{"formula": "MnSe", "sg": "P63mc", "xc": "r2SCAN shifted to the HSE06 gap", "long-wavelength refractive index": 2.36, "ion-clamped dielectric constant": 5.57, "index of refraction at 589 nm": 2.51, "long-wavelength refractive-index anisotropy": 0.042, "birefringence at 589 nm": 0.058, "V_d": 12, "measured": "MnSe (Fm-3m): refractive index = 2.83 (long-wavelength limit, n infinity); MnSe (α, Fm-3m): electronic permittivity = 8 (between 0.1 and 1.0 eV, infrared reflectivity dispersion analysis)"}
{"formula": "strontium orthogermanate", "sg": "P21/c, #14", "xc": "r2SCAN shifted to the HSE06 gap", "long-wavelength refractive index": 1.77, "ion-clamped dielectric constant": 3.12, "index of refraction at 589 nm": 1.79, "long-wavelength refractive-index anisotropy": 0.027, "birefringence at 589 nm": 0.028, "V_d": 51}
{"formula": "C6H3F3", "sg": "C2/c, #15", "xc": "r2SCAN+rVV10 shifted to the HSE06 gap", "long-wavelength refractive index": 1.68, "ion-clamped dielectric constant": 2.83, "index of refraction at 589 nm": 1.72, "long-wavelength refractive-index anisotropy": 0.355, "birefringence at 589 nm": 0.391, "V_d": 26}
{"formula": "Cs2RuBr5Cl", "sg": "I4mm, #107", "xc": "r2SCAN+rVV10 shifted to the HSE06 gap", "long-wavelength refractive index": 2.04, "ion-clamped dielectric constant": 4.16, "index of refraction at 589 nm": 2.21, "long-wavelength refractive-index anisotropy": 0.036, "birefringence at 589 nm": 0.085, "direct absorption onset at α = 1 μm⁻¹ [eV]": 2.62}
{"formula": "TlInSiS4", "sg": "Pnma, #62", "xc": "r2SCAN+rVV10 shifted to the HSE06 gap", "long-wavelength refractive index": 2.29, "ion-clamped dielectric constant": 5.26, "index of refraction at 589 nm": 2.41, "long-wavelength refractive-index anisotropy": 0.102, "birefringence at 589 nm": 0.130, "V_d": 15}
{"formula": "C7H4AgNO5", "sg": "P21/c", "xc": "r2SCAN+rVV10 shifted to the HSE06 gap", "long-wavelength refractive index": 1.92, "ion-clamped dielectric constant": 3.67, "index of refraction at 589 nm": 2.00, "long-wavelength refractive-index anisotropy": 0.466, "birefringence at 589 nm": 0.554, "V_d": 13}
{"formula": "RbMgMnCl5", "sg": "C2/c, #15", "xc": "r2SCAN+U+rVV10 shifted to the HSE06 gap", "long-wavelength refractive index": 1.66, "ion-clamped dielectric constant": 2.77, "index of refraction at 589 nm": 1.69, "long-wavelength refractive-index anisotropy": 0.023, "birefringence at 589 nm": 0.025, "V_d": 45}
{"formula": "Au4BrCl3", "sg": "Cmm2, #35", "xc": "r2SCAN+rVV10 shifted to the HSE06 gap", "long-wavelength refractive index": 2.33, "ion-clamped dielectric constant": 5.42, "index of refraction at 589 nm": 2.46, "long-wavelength refractive-index anisotropy": 0.150, "birefringence at 589 nm": 0.216, "V_d": 13}
{"formula": "La2B4O9", "sg": "P-1, #2", "xc": "r2SCAN shifted to the HSE06 gap", "long-wavelength refractive index": 1.80, "ion-clamped dielectric constant": 3.23, "index of refraction at 589 nm": 1.81, "long-wavelength refractive-index anisotropy": 0.038, "birefringence at 589 nm": 0.039, "V_d": 70}
{"formula": "CaAl2O(BO3)2", "sg": "R32", "xc": "r2SCAN shifted to the HSE06 gap", "long-wavelength refractive index": 1.53, "ion-clamped dielectric constant": 2.35, "index of refraction at 589 nm": 1.54, "long-wavelength refractive-index anisotropy": 0.043, "birefringence at 589 nm": 0.044, "V_d": 71}
{"formula": "Pm2GeI2", "sg": "P-3m1", "xc": "r2SCAN+rVV10 shifted to the HSE06 gap", "long-wavelength refractive index": 3.63, "ion-clamped dielectric constant": 13.2, "index of refraction at 589 nm": 2.34, "long-wavelength refractive-index anisotropy": 1.091, "birefringence at 589 nm": 1.325, "direct absorption onset at α = 1 μm⁻¹ [eV]": 0.72}
{"formula": "Rb3La2PuTe6", "sg": "C2/m", "xc": "r2SCAN+rVV10 shifted to the HSE06 gap", "long-wavelength refractive index": 2.30, "ion-clamped dielectric constant": 5.28, "index of refraction at 589 nm": 2.47, "long-wavelength refractive-index anisotropy": 0.151, "birefringence at 589 nm": 0.230, "direct absorption onset at α = 1 μm⁻¹ [eV]": 2.42}
{"formula": "diboron trioxide", "sg": "P212121, #19", "xc": "r2SCAN shifted to the HSE06 gap", "long-wavelength refractive index": 1.69, "ion-clamped dielectric constant": 2.87, "index of refraction at 589 nm": 1.70, "long-wavelength refractive-index anisotropy": 0.006, "birefringence at 589 nm": 0.007, "V_d": 120, "measured": "B2O3 (amorphous): refractive index = 1.465 (at 546.1 nm, 293 K); B2O3 (hexagonal, P3121): size of the birefringence = 0.033"}
{"formula": "C6H4AgNO2", "sg": "P21/c, #14", "xc": "r2SCAN+rVV10 shifted to the HSE06 gap", "long-wavelength refractive index": 1.89, "ion-clamped dielectric constant": 3.58, "index of refraction at 589 nm": 1.96, "long-wavelength refractive-index anisotropy": 0.355, "birefringence at 589 nm": 0.391, "V_d": 18}
{"formula": "lead diiodate", "sg": "P21/c, #14", "xc": "r2SCAN shifted to the HSE06 gap", "long-wavelength refractive index": 2.09, "ion-clamped dielectric constant": 4.37, "index of refraction at 589 nm": 2.15, "long-wavelength refractive-index anisotropy": 0.107, "birefringence at 589 nm": 0.115, "V_d": 24}
{"formula": "Tl3Y3SnS8", "sg": "R-3m, #166", "xc": "r2SCAN+rVV10 shifted to the HSE06 gap", "long-wavelength refractive index": 2.51, "ion-clamped dielectric constant": 6.31, "index of refraction at 589 nm": 2.68, "long-wavelength refractive-index anisotropy": 0.028, "birefringence at 589 nm": 0.035, "direct absorption onset at α = 1 μm⁻¹ [eV]": 1.71}
{"formula": "K6CdO4", "sg": "P63mc", "xc": "r2SCAN shifted to the HSE06 gap", "long-wavelength refractive index": 1.76, "ion-clamped dielectric constant": 3.08, "index of refraction at 589 nm": 1.82, "long-wavelength refractive-index anisotropy": 0.004, "birefringence at 589 nm": 0.009, "V_d": 13}
{"formula": "GdBiOSe2", "sg": "P4/nmm, #129", "xc": "r2SCAN+rVV10 shifted to the HSE06 gap", "long-wavelength refractive index": 3.84, "ion-clamped dielectric constant": 14.8, "index of refraction at 589 nm": 3.76, "long-wavelength refractive-index anisotropy": 1.245, "birefringence at 589 nm": 0.717, "direct absorption onset at α = 1 μm⁻¹ [eV]": 1.02}
{"formula": "Hg2SnF8", "sg": "C2/m, #12", "xc": "r2SCAN shifted to the HSE06 gap", "long-wavelength refractive index": 1.63, "ion-clamped dielectric constant": 2.65, "index of refraction at 589 nm": 1.65, "long-wavelength refractive-index anisotropy": 0.063, "birefringence at 589 nm": 0.069, "V_d": 37}
{"formula": "K3Tm(PO4)2", "sg": "P21/m, #11", "xc": "r2SCAN shifted to the HSE06 gap", "long-wavelength refractive index": 1.64, "ion-clamped dielectric constant": 2.68, "index of refraction at 589 nm": 1.65, "long-wavelength refractive-index anisotropy": 0.013, "birefringence at 589 nm": 0.014, "V_d": 75}
{"formula": "potassium bromoplatinite", "sg": "P4/mmm, #123", "xc": "r2SCAN+rVV10 shifted to the HSE06 gap", "long-wavelength refractive index": 1.83, "ion-clamped dielectric constant": 3.33, "index of refraction at 589 nm": 1.87, "long-wavelength refractive-index anisotropy": 0.216, "birefringence at 589 nm": 0.246, "V_d": 24}
{"formula": "VHBr4", "sg": "C2/c, #15", "xc": "r2SCAN+U+rVV10 shifted to the HSE06 gap", "long-wavelength refractive index": 1.96, "ion-clamped dielectric constant": 3.82, "index of refraction at 589 nm": 2.09, "long-wavelength refractive-index anisotropy": 0.125, "birefringence at 589 nm": 0.212, "direct absorption onset at α = 1 μm⁻¹ [eV]": 2.43}
{"formula": "C14H9MnO7", "sg": "P-1, #2", "xc": "r2SCAN+rVV10 shifted to the HSE06 gap", "long-wavelength refractive index": 1.80, "ion-clamped dielectric constant": 3.24, "index of refraction at 589 nm": 1.86, "long-wavelength refractive-index anisotropy": 0.143, "birefringence at 589 nm": 0.169, "V_d": 18}
{"formula": "C9H16N2O4S", "sg": "P21, #4", "xc": "r2SCAN+rVV10 shifted to the HSE06 gap", "long-wavelength refractive index": 1.64, "ion-clamped dielectric constant": 2.70, "index of refraction at 589 nm": 1.66, "long-wavelength refractive-index anisotropy": 0.080, "birefringence at 589 nm": 0.086, "V_d": 59}
{"formula": "Mg3ZnPo4", "sg": "P-43m, #215", "xc": "r2SCAN shifted to the HSE06 gap + spin-orbit coupling", "long-wavelength refractive index": 2.81, "ion-clamped dielectric constant": 7.87, "index of refraction at 589 nm": 3.08, "direct absorption onset at α = 1 μm⁻¹ [eV]": 0.82, "calculated energy difference ΔE (absorption onset minus band gap) [eV]": 0.09, "direct absorption onset at α = 10 μm⁻¹ [eV]": 2.18}
{"formula": "C14H12N2O4", "sg": "P-1, #2", "xc": "r2SCAN+rVV10 shifted to the HSE06 gap", "long-wavelength refractive index": 1.81, "ion-clamped dielectric constant": 3.28, "index of refraction at 589 nm": 1.87, "long-wavelength refractive-index anisotropy": 0.535, "birefringence at 589 nm": 0.610, "V_d": 19}
{"formula": "SrLaAgTeSe2", "sg": "Cmcm, #63", "xc": "r2SCAN+rVV10 shifted to the HSE06 gap", "long-wavelength refractive index": 2.59, "ion-clamped dielectric constant": 6.71, "index of refraction at 589 nm": 2.85, "long-wavelength refractive-index anisotropy": 0.041, "birefringence at 589 nm": 0.068, "direct absorption onset at α = 1 μm⁻¹ [eV]": 2.59}
{"formula": "NiAsO3", "sg": "P1", "xc": "r2SCAN+U shifted to the HSE06 gap", "long-wavelength refractive index": 1.95, "ion-clamped dielectric constant": 3.80, "index of refraction at 589 nm": 2.00, "long-wavelength refractive-index anisotropy": 0.049, "birefringence at 589 nm": 0.058, "V_d": 29}
{"formula": "Na4MnNp3N8", "sg": "P-1, #2", "xc": "r2SCAN shifted to the HSE06 gap", "long-wavelength refractive index": 2.85, "ion-clamped dielectric constant": 8.11, "long-wavelength refractive-index anisotropy": 1.139, "birefringence at 589 nm": 2.197, "direct absorption onset at α = 1 μm⁻¹ [eV]": 1.54, "calculated energy difference ΔE (absorption onset minus band gap) [eV]": 0.01}
{"formula": "YNpCl6", "sg": "C2, #5", "xc": "r2SCAN+rVV10 shifted to the HSE06 gap", "long-wavelength refractive index": 1.72, "ion-clamped dielectric constant": 2.96, "index of refraction at 589 nm": 1.75, "long-wavelength refractive-index anisotropy": 0.065, "birefringence at 589 nm": 0.076, "V_d": 35}
{"formula": "BaNiPdO4", "sg": "Imma, #74", "xc": "r2SCAN+U shifted to the HSE06 gap", "long-wavelength refractive index": 2.40, "ion-clamped dielectric constant": 5.77, "index of refraction at 589 nm": 2.61, "long-wavelength refractive-index anisotropy": 0.226, "birefringence at 589 nm": 0.283, "direct absorption onset at α = 1 μm⁻¹ [eV]": 2.37}
{"formula": "FrMnAs", "sg": "P4/nmm, #129", "xc": "r2SCAN+rVV10 shifted to the HSE06 gap", "long-wavelength refractive index": 2.92, "ion-clamped dielectric constant": 8.54, "index of refraction at 589 nm": 3.87, "long-wavelength refractive-index anisotropy": 0.227, "birefringence at 589 nm": 0.241, "direct absorption onset at α = 1 μm⁻¹ [eV]": 1.27}